Task: estimate the PBEsol result for a neutral Co vacancy (site 1 of 3) in Fe11Co5 [P4/mmm] (32-atom cell, Fe-rich).
Answer: formation energy 2.1 eV

Task: estimate the PBEsol result for a neutral C vacancy (next to 1 V and 5 Zr) in Zr3V2C5 [C2/m] (30-atom cell, from the pure elements).
Answer: formation energy 0.3 eV